Calculated properties

Calculations on C6H2F4 in No. 14 with mBEEF yield a calculated band gap E_g of 4.18 eV.

With rVV10, we obtain for Sn2H4O2SSe in No. 7 a calculated band gap E_g of 1.67 eV.

With r2SCAN+rVV10, we obtain for HfNbS3Te in No. 156 (+0.75% uniaxial strain along [1-100]) a calculated band gap E_g of 0.00 eV.

With DFT-PBEsol, we obtain for Fe3SnCd2 intermetallic in No. 123 (on the lattice of Fe3GaCd2) a calculated band gap E_g of 0.00 eV.